Simulation summary

4H-SiC, silicon self-interstitial, 4H phase, +2 charge state, C_3v configuration / HSE06 at r²SCAN's lattice / ⟨d(Si–C)⟩ over 3 C neighbors of the defect Si: 1.855 Å